DFT results

ZrS2 in Pca21, no. 29, -0.75% uniaxial strain along [100]; HSE06@PBE; theoretical Eg: 1.9 eV [expt.: unstrained ZrS2 (P-3m1): band gap 1.82 eV]
SnSi2O6 in C222, +1.5% biaxial strain in the (100) plane; DFT-PBE; directionally averaged hole effective mass (harmonic mean): 2.076 m_0; strain-induced change in total energy: 2.431 meV per atom; avg. in-plane stress (+ = tension): 1.757 GPa
SiO2 in Fddd, no. 70; HSE06@PBE; theoretical Eg: 7.5 eV [expt.: SiO2 (phase not stated): band gap 9.0 eV (indirect)]
LiNbO3-type TaLiO3; DFT-PBEsol; K0: 128 GPa [expt.: bulk modulus 125.9 GPa (single crystal, 298 K, constant E, Reuss value from measured single-crystal elastic constants)]
GdScSb4 in Amm2; PET-OMat-S (machine-learned potential); volume per atom: 26 Å3/atom
TiO2 in Fd-3m, no. 227; DFT-PBE; conduction-band effective mass: 0.96 m_0 [expt.: TiO2 (anatase, I41/amd): electron mass 1 m_e (single crystal)]
CrCdTe2 in R3m, no. 160; DFT-PBEsol; E_form: 0.0 eV/atom
W3MoSe8 in Imm2, +1.6% biaxial strain in the (010) plane; PBE+D3(BJ); theoretical Eg: 0.8 eV
β-MgPd3 in Pm-3m; DFT-PBEsol; K0: 152 GPa
3C-SiC, +1% biaxial strain in the (001) plane, other dimensions held; DFT-PBEsol; mean distance to the closest neighbouring atom: 1.900 Å; shortest Si nearest-neighbour distance: 1.900 Å; distance from Si to its farthest first-shell neighbor: 1.900 Å
Ca2H2ClBr in P4mm, -3% biaxial strain in the (001) plane; PBE+D3(BJ) (remark: without LO-TO splitting); highest phonon wavenumber at q = 0 (without LO–TO splitting): 1073 1/cm
ordered Ba0.5Ca0.5RuO3 in Imm2, no. 44; DFT-PBE; E_form: -1.8 eV/atom
CaF2-type CoSi2; CHGNet 0.3.0 (machine-learned potential) (remark: without LO-TO splitting); highest phonon wavenumber at q = 0 (without LO–TO splitting): 177 1/cm
GeBiGa3Te7 in P3m1, no. 156; DFT (LDA); E_form: -0.1 eV/atom
NbMoS4 in P-6m2, no. 187, +2.4% biaxial strain in the (0001) plane; PBE+D3(BJ); lowest zone-center optical phonon frequency (negative if imaginary): 27.06 1/cm
YSc2InN4 in R-3m, -1.2% uniaxial strain along [0001]; DFT-HSE06; theoretical minimum direct band gap: 2.744 eV
Hf2Ti2AlN3 in P-3m1; SCAN; average DOS within approximately ±0.4 eV of the Fermi level: 0.273 states/eV per atom
ordered Si0.5Ge0.5 in P-6m2, no. 187, at 2 GPa; GFN1-xTB (tight binding) (remark: doubtful: the gap is so narrow that the bands may be crossed or inverted); theoretical minimum direct band gap: 0.472 eV
PtRbCsCl6 in F-43m, no. 216; DFT-PBE; conduction-band effective mass: 0.94 m_0
GeSb2Se2Te2, 2D form, +1.5% uniaxial strain along a shortest lattice vector; DFT (LDA); lowest zone-center optical phonon frequency (negative if imaginary): 36.70 1/cm
TaHf2C2Si in P3m1; DFT-PBEsol; E_form: -0.9 eV/atom
ordered MoS1.5Te0.5 in P3m1, no. 156, +1% uniaxial strain along [11-20]; DFT (LDA); volume per atom: 19 Å3/atom
CuSbOSe in R3m, no. 160, at 8 GPa; DFT-PBEsol; volume per atom: 17 Å3/atom
fluorite-type ZrH2; DFT (LDA); average DOS within approximately ±0.2 eV of the Fermi level: 0.453 states/eV per atom; ⟨vF⟩: 2.621 10⁵ m/s
AlInScN3 in C2/m, no. 12, -3.6% biaxial strain in the (100) plane; DFT (LDA) (remark: doubtful); conduction-band effective mass: 0.90 m_0
ordered Ge0.75Si0.25 in R-3m, no. 166, +0.5% biaxial strain in the (0001) plane; Tersoff (force field); strain-induced change in total energy: 0.662 meV per atom; avg. in-plane stress (+ = tension): 0.954 GPa
Ni2YB2C in I4/mmm, no. 139, at 5 GPa; DFT-PBE; volume change: -2.503 %
ScSe in P-3m1, no. 164, +2% biaxial strain in the (0001) plane, other dimensions held; PBE+D3(BJ); mean distance to the closest neighbouring atom: 2.674 Å; shortest Se nearest-neighbour distance: 2.605 Å; distance from Se to its farthest first-shell neighbor: 2.828 Å
Ti2HfO6 in C2, no. 5; DFT-PBE; E_form: -3.1 eV/atom
NbSe2, 2D form, +1.2% biaxial strain in its plane; DFT-PBE (remark: without LO-TO splitting); highest phonon wavenumber at q = 0 (without LO–TO splitting): 277 1/cm
PbGeCO in R3m, no. 160; SevenNet-0 (machine-learned potential); C11: 45.15 GPa; C12: 211.2 GPa; C13: 62.47 GPa; C33: 69.71 GPa; C44: 19.98 GPa
MoTiPdSe6, 2D form, +2.4% biaxial strain in its plane; DFT-r2SCAN (remark: doubtful); workfunction: 5.6 eV